DFT results

r²SCAN+rVV10 predicts that NaAlTe$_{2}$ (I4/mcm) has an electron density-of-states effective mass of 0.31 mₑ, an electron effective density of states (Nc) at 300 K of 4.4e+18 cm⁻³, an energy distance from the lowest conduction band to the next of 1.60 eV, an effective mass (holes) of 0.58 mₑ, a valence-band density-of-states effective mass of 1.9 mₑ and an effective density of states in the valence band at 300 K of 6.8e+19 cm⁻³.